## pyrochlore lutetium pyrogermanate (Fd-3m)
HSE06 results
calculated band gap: 5.3 eV